MnCl$_2$ bulk phase [R-3m], etch reaction MnCl2(s) + CH3OH(g) → MnCl(OCH3)(g) + HCl(g)
functional: ωB97M-V//r²SCAN+rVV10
remark: only r2SCAN+rVV10 has a lab check's verdict
overall energy of reaction per atom etched: 3.37 eV

a-InGaZnO (In:Ga:Zn = 1:3:6), O atom (bonded to 2 Ga and 2 Zn; to 2 Ga and 1 Zn without the defect; 2.80 Å from the defect) at an O vacancy (charge 0; the missing O was bonded to 2 Ga and 1 Zn; nearest metals Ga at 1.0 Å, Ga at 2.0 Å, Zn at 2.4 Å, Zn at 3.1 Å and Zn at 3.6 Å)
functional: LAK on r²SCAN geometries
remark: such values missed their lab check; a learned potential made the glass
¹⁷O QCC (C_Q): -3.72 MHz

low quartz (SiO$_2$), Sn$_\text{Si}$–Zr$_\text{Si}$, lowest-energy structure taken separately for each charge
functional: HSE06
remark: the supercell may bias an open shell's anisotropy; not checked against measurements
E$_f$(strained) − E$_f$(unstrained) for q = +1 at E$_F$ = E$_{VBM}$, hydrostatic ΔV/V$_0$ = -1.5%: 41 meV
E$_f$(strained) − E$_f$(unstrained) for q = +1 at E$_F$ = E$_{VBM}$, hydrostatic ΔV/V$_0$ = +1.5%: -26 meV
ΔE$_{form}$ (-2% biaxial strain, (001) plane, q = +1, E$_F$ at VBM): 106 meV
ΔE$_{form}$ (+2% biaxial strain, (001) plane, q = +1, E$_F$ at VBM): -34 meV
formation energy at -1% strain under [100] uniaxial stress relative to the unstrained crystal, charge state +1, energetically most favourable orientation, Fermi level at the valence band maximum: -29 meV
formation energy at +1% strain under [100] uniaxial stress relative to the unstrained crystal, charge state +1, energetically most favourable orientation, Fermi level at the valence band maximum: -41 meV

TiAl$_3$ [I4/mmm, no. 139], freestanding 1.37 nm thick membrane with (112) surface orientation, made, D022 structure, 6 atomic planes, 300 K, transport direction [11-1]
functional: RPBE on rescaled r²SCAN geometries
remark: not checked against measurements; functionals differ widely on its moments
ballistic conductance normalised to width: 6.74 G₀/nm
ballistic conductance per unit area: 0.376 ×10¹⁵ S/m²
ballistic conductance per unit area relative to bulk: 0.747
relative conductivity σ/σ$_{bulk}$ (constant-τ approximation, same τ for both): 0.459

zinc-blende GaAs [F-43m, no. 216], point defect W$_\text{Ga}$, defect charge 0, total spin 1/2, point symmetry close to D2d
functional: PBEsol on HSE06 geometries
remark: the ground state is unsure
total arsenic spin population: 0.12 electrons
total gallium spin population: 0.17 electrons
total tungsten spin population: 0.71 electrons

NH-terminated TiN(111) (1 ML of NH on the sites of the next N layer), C atom (in C2H5Zn; bonded to 2 H, C and Zn) of the adsorbed product of the step N-H* + ZnEt2 → N-ZnEt* + C2H6, surface coverage 1.08 nm⁻²
functional: PBEsol ΔSCF on r²SCAN+rVV10 geometries
remark: not checked against measurements; an idealized termination; the product may have lower forms; the hole is probably overscreened in this small cell
core-level C 1s binding-energy shift (relative to C bonded to 2 H, C and Zn in gaseous ZnEt2, after adding the adsorbate-free surface's work function): -2.33 eV

the gas-phase dissociative ionization e⁻ + AsH2(hmds) → AsH2 + hmds⁺ (rearranged) + 2 e⁻, hmds: bis(trimethylsilyl)amido
functional: ωB97M-V//ωB97X-D3(BJ)
remark: not checked against measurements
0 K thermochemical limit for the reaction: 8.47 eV

Ge(111) with one Br bonded to every outermost Ge atom, etch step (*Ge)3GeBr + NH3(g) → (*Ge)3Ge(NH2) + HBr(g) (NH3 replacing Br), 1.25 nm^2 surface supercell
functional: transition-state theory on r²SCAN+rVV10
remark: this method missed its lab check on barriers; a higher saddle may lie on the way; other bonds change too
log10 of the rate per empty site in s⁻¹ for gas-phase reactant at 1 Torr crossing the barrier at 25 °C: -14.3
log10 of the rate per empty site in s⁻¹ for gas-phase reactant at 1 Torr crossing the barrier at 250 °C: -7.7
log10 of the rate per empty site in s⁻¹ for gas-phase reactant at 1 Torr crossing the barrier at 600 °C: -4.0
log10 of the kinetic constant in s⁻¹ for the adsorbed molecule passing over the barrier at 25 °C: -7.8

reaction Ni(Me-amd)2* → Ni(Me-amd)* + Me-amd* on Al/Ni-terminated NiAl(110) precovered with 1.8 CH3CH(CH2)CH3 per nm², 1.64 nm² cell, Me-amd: N,N'-dimethylacetamidinate
functional: optB88-vdW//rev-vdW-DF2
remark: the same calculation in rev-vdW-DF2 missed its lab check on clean surfaces' barriers; it binds differently on the clean surface
change in transition-state energy from the clean surface, with both energies relative to the gas: 0.15 eV

the reaction CH3OH* → CH3O* + H* on Mo(321) precovered with 1.2 PhEt per nm², 1.67 nm² cell, PhEt: ethylbenzene
functional: harmonic transition-state theory on rev-vdW-DF2
remark: this method missed its lab check on clean surfaces' barriers
log₁₀ of the forward rate constant k$_f$ (s⁻¹) at 200 °C: 12.2
log₁₀ of the forward rate constant k$_f$ (s⁻¹) at 300 °C: 12.3
log₁₀ of the forward rate constant k$_f$ (s⁻¹) at 400 °C: 12.5
log₁₀(k_−1/s⁻¹), reverse step, per site with θ = 1 for each reacting adsorbate, T = 300 °C: -4.5

shorted FeCAP made of (111)-oriented Pca21 Hf$_{0.5}$Zr$_{0.5}$O$_2$ and Ru(0001) electrodes, 6 cation planes thick, ordered alloy, hcp Ru strained to fit the film, abrupt single-domain model, polarization counted from cubic fluorite, with Zr in place of all the outermost cations at its top interface, polarized away from the top interface
functional: PBEsol on r²SCAN+rVV10 geometries
remark: the same calculation in HSE06 missed its lab check
conduction-band offset from the electrode Fermi level (P away from the interface): 1.57 eV
Schottky barrier for electrons Φ$_{Bn}$ (P toward the contact): 1.74 eV
hole barrier height for polarization directed away from the interface: 2.44 eV
hole injection barrier at the electrode to which the polarization points: 2.28 eV

a-InGaZnO (In:Ga:Zn = 1:1:2), O atom (bonded to 2 Ga and 1 Zn; to 1 Ga and 2 Zn without the defect; 3.13 Å from the defect) at interstitial H (charge -1; as H on metal; nearest metals Ga at 1.6 Å, In at 2.2 Å, Zn at 2.6 Å, Zn at 2.7 Å and Ga at 3.6 Å)
functional: LAK on r²SCAN geometries
remark: such values missed their lab check; a learned potential made the glass; usually not the lowest form at this charge; includes a lasting rearrangement of the glass
¹⁷O QCC (C_Q): 5.32 MHz

Zn$_3$MgSe$_4$ [P-43m, no. 215], point defect As$_\text{i}$, chemically ordered alloy, elemental reservoirs (Δμ$_i$ = 0 for all species)
functional: HSE06
remark: a lower state may be missing; the guest may have taken a host atom's site; not checked against measurements
defect formation energy ΔH$_D$,q (q = +3, E$_F$ = E$_V$): 0.80 eV

wurtzite AlN [P63mc], Be on Al's site next to Hf on Al's site, in its lowest form at each charge
functional: DD-r²SCAN
remark: not checked against measurements
lowest eigenvalue of the elastic dipole tensor in charge state 0 (positive for lattice expansion): -0.8 eV
P$_2$ (q = 0), elastic dipole tensor eigenvalue with P$_1$ ≤ P$_2$ ≤ P$_3$ (positive for expansion): 7.2 eV
highest principal component of the elastic dipole tensor, P$_{max}$ (charge state 0, positive for expansion of the host): 7.7 eV

β-Si$_3$N$_4$(0001) with 6.0 × 10¹⁴ NH$_2$/cm² and 6.0 × 10¹⁴ NH/cm², etch step (*N)2(*NH)SiCl + HCl(g) → (*N)(*NH)SiCl2 + *NH (HCl breaking the Si-N back bond (to *N)), supercell cross-section 1.50 nm²
functional: HSE06-D3(BJ)//r²SCAN+rVV10 with a ωB97M-V cluster correction
remark: not checked against measurements
energy change on forming the product from the separated reactants: 2.00 eV

theta-Al$_2$O$_3$ [C2/m, no. 12], Mg$_\text{Al}$–Si$_\text{Al}$, charge -1, spin 1/2, on the Al site with 4 O at a mean 1.77 Å and the Al site with 6 O at a mean 1.93 Å, about C1 symmetry, nucleus: O with 1 Si at 1.71 Å and 2 Al at 1.82 to 1.84 Å, 1.71 Å from the atom with the most spin
functional: DD-PBE0 on HSE06 geometries
remark: this charge is never the stable one
¹⁷O isotropic hyperfine coupling constant: -164 MHz
anisotropic ¹⁷O hyperfine coupling constant b (A∥ = a + 2b): -15.2 MHz
electric quadrupole interaction constant eQV_zz/h of O-17: 3.77 MHz
net spin within the atom's Voronoi cell: 0.105 electrons

a-InGaZnO (In:Ga:Zn = 4:1:1), O atom (neighbours Ga at 1.89 Å (which has 4 O), Ga at 1.97 Å (4 O), Zn at 2.10 Å (4 O), In at 2.19 Å (5 O); 2.48 Å from the defect) at an O vacancy holding one H (charge -1; as H on metal; the missing O was bonded to 2 In, 1 Ga and 1 Zn; nearest metals Zn at 2.0 Å, In at 2.2 Å, In at 2.3 Å, Ga at 2.5 Å and Ga at 3.3 Å)
functional: HSE06 ΔSCF on r²SCAN geometries
remark: not checked against measurements; a learned potential made the glass; it may ionize in a larger cell; metals trap two of the electrons, and in HSE06 such forms are almost never as stable as charge +1; without the cell's charged background, about 0.2 eV higher per unit of positive charge
O 1s core-level binding energy shift relative to the O average in the defect-free film: 1.06 eV

reaction of NbCl$_3$I$_2$ with HI to form NbCl$_2$I$_3$ and HCl in the gas phase
functional: ωB97X-D3(BJ)
entropy of activation at 298 K with respect to the free reactants (singlet channel, 1 bar standard state): -155.0 J/(mol K)
zero-point energy correction to the activation enthalpy from separated reactants (singlet pathway): -2.7 kJ/mol

diamond cubic Si, As$_\text{Si}$–Cl$_\text{i}$, M$_{tot}$ = 1 μ_B at q = +1, M$_{tot}$ = 0 μ_B at q = 0, metastable state at q = +1
functional: HISS
remark: it has rearranged away from the named sites; one charge is never the lowest (negative U); such values missed their lab check
emission FWHM at 0 K for electron capture in charge state +1: 0.18 eV

a-InGaZnO$_4$ (6.9 OH/nm²), band of the bend of OH bonded to two Zn (the lower in wavenumber of 2 such; one mode per cell) at the reacting site after the step O-H* + O-SiH2(NEt2)* → (O)2SiH2* + HNEt2 (earlier: SiH2(NEt2)2 binds at O-H and loses NEt2 as HNEt2), supercell cross-section 1.2 nm²
functional: PBEsol
remark: such values missed their lab check in r2SCAN+rVV10; one small patch, and a learned potential made the glass; the product may have lower forms
vibrational frequency in the harmonic approximation: 594 cm⁻¹

H-decorated B_Si near the (001) Si–HfO$_2$ interface, a-HfO$_2$, 0.0 Å from interface 1 = upper Si(001) surface in contact with HfO$_2$
functional: HSE06
remark: one site in one model; the passivant doesn't stay bonded at the defect
net spin magnetic moment in charge state +2: 0.00 Bohr magnetons

amorphous In-Zn mixed oxide with a molar In-to-Zn ratio of 1:1, H atom (of a hydroxyl; nearest O at 1.001 and 1.60 Å; its O has Zn at 2.01 Å (which has 3 O), In at 2.17 Å (5 O)) at an O vacancy holding two H (charge +2; as one H on metal and a hydroxyl; the missing O was bonded to 3 In and 1 Zn; nearest metals Zn at 1.8 Å, In at 2.2 Å, In at 2.3 Å, In at 2.8 Å and In at 3.0 Å)
functional: HSE06 on r²SCAN geometries
remark: such values missed their lab check, which had only other elements; a learned potential made the glass
²H quadrupole coupling C_Q (eQV_zz/h): 0.189 MHz
electric field gradient asymmetry parameter: 0.07

Co(0001) (clean surface), surface Co atom (bonded to 9 Co, and to Al of the adsorbate; 0.2 Å above the adsorbate-free surface's top heavy atom; one of 2 alike) beside the adsorbed product of the step AlHMe2 → AlMe2* + H*, surface coverage 1.19 nm⁻²
functional: PBEsol ΔSCF on r²SCAN+rVV10 geometries
remark: its lab check passed, but had no case like this; the product may have lower forms; about the mean of a spin-split line
XPS chemical shift of Co 2p3/2 from the substrate component: -0.14 eV

single Bi adatom at a close-packed step on vicinal Au(100)
functional: transition-state theory on RPBE with r²SCAN+rVV10's prefactor
remark: the same calculation in r2SCAN+rVV10 missed its lab check on barriers
periphery-diffusion hopping rate per path along the foot of the step at 25 °C: 4.1e+06 s⁻¹
periphery-diffusion hopping rate per path along the foot of the step at 100 °C: 5.7e+07 s⁻¹
periphery-diffusion hopping rate per path along the foot of the step at 250 °C: 1.1e+09 s⁻¹
periphery-diffusion hopping rate per path along the foot of the step at 400 °C: 5.9e+09 s⁻¹

single oxygen vacancy with an added NH unit near the amorphous Al$_2$O$_3$/amorphous InGaZnO$_4$ heterointerface, 1.5 Å from interface 1 on the amorphous InGaZnO$_4$ side
functional: TASK
remark: one site in one model; the glass itself may hold the carrier; the passivant doesn't stay bonded at the defect; includes a wider rearrangement of the stack; an unsure charge correction; the same calculation in HSE06 missed its lab check
(+6/+5) charge transition level above the VBM of amorphous InGaZnO$_4$: 0.75 eV
(+5/+2) charge transition level above the VBM of amorphous InGaZnO$_4$: 0.74 eV

CaF2 [Fm-3m], Ta migration by the interstitial mechanism, path: the lowest for long-range travel, charge +2
functional: HSE06
remark: not checked against measurements
migration energy barrier: 2.94 eV
migration volume ΔV$_m$ = ∂E$_m$/∂P: 14.8 Å³

bulk InF3 [R-3c], etch reaction InF3(s) + DME(g) → InF3(DME)(g) (DME = 1,2-dimethoxyethane)
functional: ωB97M-V//r²SCAN+rVV10
remark: only r2SCAN+rVV10 has a lab check's verdict
overall energy of reaction per atom etched: 1.76 eV

isolated Ni adatom on Nb(100)
functional: transition-state theory on PBEsol with r²SCAN+rVV10's prefactor
remark: the same calculation in r2SCAN+rVV10 missed its lab check on barriers; the prefactor is assumed, and may be tenfold off
k$_{ex}$ per path, adatom ↔ surface atom (T = 25 °C): 1.5e-07 s⁻¹
k$_{ex}$ per path, adatom ↔ surface atom (T = 100 °C): 0.0011 s⁻¹
k$_{ex}$ per path, adatom ↔ surface atom (T = 250 °C): 26 s⁻¹
k$_{ex}$ per path, adatom ↔ surface atom (T = 400 °C): 7200 s⁻¹

β-Ga$_2$O$_3$ [C2/m, no. 12], point defect Cd$_\text{Ga}$, charge +1, spin 1, on the Ga site with 6 O at a mean 2.00 Å, about Cs symmetry, nucleus: Cd with 6 O at 2.06 to 2.20 Å, part of the defect, 2.17 Å from the atom with the most spin
functional: HSE06
remark: the isotropic part lacks core polarization
principal component of the ¹¹¹Cd A tensor smallest in absolute value: 499 MHz
middle-magnitude eigenvalue of the ¹¹¹Cd hyperfine tensor A: 507 MHz
¹¹¹Cd principal hyperfine coupling of largest magnitude: 531 MHz

a shorted capacitor of wurtzite Al0.67Sc0.33N (0001) between Au(001) electrodes, 8 cation planes thick, ordered alloy with zigzag chains of the rarer cation, fcc Au strained to fit the film, abrupt single-domain model
functional: LDA on r²SCAN+rVV10 geometries
remark: not checked against measurements
normal component of the electric field within the film (negative if directed against the polarisation): -3.3 MV/cm

free-standing Hf$_{0.5}$Zr$_{0.5}$O$_2$ slab (parent phase: monoclinic P21/c, orientation: (111), cation layers: 6), Hf and Zr in alternate planes, bare, doped with 1 Ti for Hf per 49 Å² cell, dopants in the second cation layer
functional: LDA on r²SCAN+rVV10 geometries
remark: not checked against measurements
E$_{sol}$ vs. TiO$_2$ (rutile, consumed) and HfO$_2$ (monoclinic, released): 0.118 eV per Ti
doping-induced shift of the dopant-side vacuum level relative to the far-side vacuum level: 0.12 eV

aminated (001)-oriented monoclinic HfO$_2$ with surface densities of 3.8 nm⁻² for bridging NH$_2$ and 3.8 nm⁻² for bridging OH, surface Hf atom (bonded to 6 O; 1.7 Å below the adsorbate-free surface's top heavy atom) beside reacted O3 (split into HO2 (with H from the slab, on Hf) and H2NO (with NH2 from the slab, with no bond to the surface)), surface coverage 0.95 nm⁻²
functional: PBEsol ΔSCF on r²SCAN+rVV10 geometries
remark: its lab check passed, but had no case like this; the surface is metastable, as it has a lower form; other products may be lower; less sure for a transition metal in a compound
XPS chemical shift of Hf 4f7/2 from the substrate component: 0.04 eV